Computed values

| Compound | Space group | System | Method | Remark | Result |
|---|---|---|---|---|---|
| amorphous In-Ga-Zn-O (In:Ga:Zn = 1:2:1) | - | Ga atom (bonded to 5 O at 1.83 to 2.04 Å), pristine, quenched model 5 | r2SCAN meta-GGA | such values missed their lab check; a learned potential made the glass; the sign means little, as η is near 1 | ⁷¹Ga quadrupolar coupling constant C_Q -9.6 MHz; EFG tensor asymmetry 0.94 |
| Mg diffusion along the (10-11)[1-210] symmetric tilt grain boundary in hcp Ru | - | - | RPBE | the same calculation in r2SCAN missed its lab check | energy of substitutional Mg above the most favourable Mg configuration there 0.00 eV; relative energy of the substitutional Mg–vacancy pair on Ru sites, referenced to the most stable Mg state there 1.45 eV |
| β-Si3N4(0001) with 6.0 NH2 and 6.0 NH per nm² | - | etch step (*N)2Si(OH)2 + H2O(g) + NH3(g) → (*N)Si(OH)3 + *NH + NH3(g) (H2O breaking the Si-N back bond, with NH3 as the proton's relay; once the site has reacted with 1 H2O; the site also has a dative bond to *NH2), 1.50 nm² cell | r2SCAN+rVV10 | not checked against measurements; other bonds change too | net reaction energy including product desorption, relative to the separated reactants -1.65 eV; reaction energy from the separated reactants to the separated products, at the best site found -1.68 eV; reaction energy from the separated reactants to the adsorbed products, before desorption -2.03 eV; energy of the desorbed gaseous product relative to its adsorbed state 0.38 eV |
| the aqueous cleavage of the Sn-O bond of Sn(OH)3-OSn(OH)3 (a cluster model of SnO2) by acid hydrolysis with H3O⁺ | - | 4 further explicit waters, etchant at 1 mol/L, hydrolysis | ωB97M-V/SMD//B3LYP-D4 | this method missed its lab check; the metal has fewer neighbors than in many solids, so may react far more easily than its film; the metal may hold too few waters; ωB97M-V's barriers on metals are below measured ones; forms with a further bridge, which can be much lower, were left out | ΔG‡ component at 25 °C from the electronic energy in vacuum 51.7 kJ/mol; contribution of implicit solvation to the free energy of activation at 25 °C 13.4 kJ/mol; zero-point component ΔE_ZPE of the Gibbs activation energy at 25 °C -14.2 kJ/mol |
| single Zr adatom at a close-packed step of Au(100) | - | - | DFT (PBEsol) | the same calculation in r2SCAN+rVV10 missed its lab check on metal adatoms; the adatom is metastable, as it's lower once it enters or rearranges the surface | adsorption energy at the step foot, relative to the free atom (negative = bound) -6.807 eV |
| 2H-WSe2 | #194 | complex of a N dopant on a Se site and a missing Se atom, 2H polytype, at the measured lattice, charge -1, C1 symmetry, local vibrational mode: the 3rd highest of 4 | r2SCAN meta-GGA | the ground state's spin is unsure | harmonic ¹⁴N → ¹⁵N isotope shift for the defect N atom -17.6 cm⁻¹ |
| monoclinic ZrO2 | #14 | complex of a Ge dopant on a Zr site and a Mg dopant on a Zr site, charge -2, atom: O with 1 Ge at 1.83 Å, 1 Mg at 2.12 Å and 1 Zr at 2.12 Å, 1.8 Å from the defect | r2SCAN ΔSCF | such values missed their lab check | ΔE_B(O 1s) relative to the same site in the perfect lattice -0.40 eV; O 1s binding energy minus its site-averaged value in the defect-free lattice -0.63 eV; initial-state O 1s binding-energy shift with respect to the corresponding site in the pristine crystal -0.58 eV; screening contribution to the O 1s binding-energy shift with respect to the corresponding site in the pristine crystal 0.18 eV |
| α-Al2O3 | - | complex of a Zn dopant on an Al site and an interstitial H atom, spin-polarized, total moment 2 μB at charge state +2 and 1 μB at charge state +1 | r2SCAN meta-GGA | it has rearranged away from the named sites; one charge would lose its carrier to a band; such energies were too low in their lab check | vertical emission energy for radiative electron capture at charge state +2 6.55 eV; optical ionization energy (vertical) for hole detrapping from charge +2 0.60 eV |
| C | Fd-3m | Na on C's site, charge -1, spin 1, about C2v symmetry, nucleus: C with 4 C at 1.52 to 1.55 Å, 2.24 Å from the atom with the most spin, mean of 2 alike | HSE06 hybrid DFT | - | ¹³C isotropic hyperfine parameter a_iso 22.1 MHz; axial component b of the carbon-13 hyperfine tensor (A∥ = a + 2b) 2.45 MHz; local spin population from Voronoi analysis 0.040 electrons; atomic s spin population ρ_s (PAW sphere) 0.006 electrons; p-projected spin magnetization within the atom's PAW sphere 0.023 electrons |
| diamond cubic Si | - | complex of a substitutional Ge atom and an interstitial N atom, N↑ − N↓ equivalent to 1 μB at q = 0 and 0 μB at q = -1, higher-lying local minimum at q = -1 | HSE06 hybrid DFT | such barriers missed their lab check, and real ones can be far lower | classical electron capture barrier at charge 0 from the configuration coordinate diagram 0.01 eV; Marcus barrier height for electron trapping at the defect with charge 0 0.01 eV; Marcus barrier for valence-band hole capture by the -1 charge state 0.87 eV |
| HfO2 | #137 | Ni dopant on a Hf site | r2SCAN with HSE06 band edges | less sure for a partly filled d or f shell; an unsure finite-size correction; the host's gap may be too narrow; this method missed its lab check | E(+6/+5) - E_VBM 1.08 eV; E_CBM - E(+6/+5) 5.28 eV |
| an NbOI2-type monolayer of TaOBrI (Br and I on alternate bridges, with the metals paired across Br) | - | relaxed from a polar start | HSE06 on r2SCAN+rVV10 geometries | not checked against measurements; it has no polar well | calculated E_g 1.8 eV |
| amorphous SiO2 surface with 4.1 OH groups per nm² | - | band of the Si-O stretch of OH bonded to Si (mixed with the Si-O stretch of O bonded to Hf and Si; 2 modes per cell) at the reacting site after the step O-H* + O-Hf(C5H5)(NMe2)2* → (O)2Hf(C5H5)(NMe2)* + HNMe2 (earlier: HfCp(NMe2)3 binds at O-H and loses NMe2 as HNMe2), 1.5 nm² supercell | r2SCAN+rVV10 | not checked against measurements; one small patch, and a learned potential made the glass; the product may have lower forms | infrared intensity per cell for polarization perpendicular to the surface 4.7 km/mol |
| hexagonal GaN | - | complex of a B dopant on a Ga site and a Fe dopant on a Ga site, charge 0, spin 5/2, about C1 symmetry, nucleus: N with 3 Ga at 1.95 Å and 1 Fe at 1.96 Å, 1.96 Å from the atom with the most spin | HSE06 hybrid DFT | - | p-projected spin magnetization within the atom's PAW sphere 0.105 electrons |
| a Ga dangling bond (backed by two As and one O) with Zn in place of the Ga near the interface of Al2O3 on cation-terminated In0.5Ga0.5As(001) | - | 0.4 Å into the In0.5Ga0.5As from interface 1, the upper cation-terminated (001) face of In0.5Ga0.5As against Al2O3 | HISS | one site in one model; shallow levels aren't counted | sole stable charge state within the In0.5Ga0.5As band gap 0.00 e |
| wurtzite AlN | #186 | Pt dopant on an Al site, charge 0, spin 3/2, about C3v symmetry, nucleus: N with 4 Al at 1.89 to 1.91 Å, 3.11 Å from the atom with the most spin | r2SCAN on HSE06 geometries | - | ¹⁴N quadrupole coupling constant e²qQ/h 0.06 MHz; local spin population from Voronoi analysis 0.030 electrons |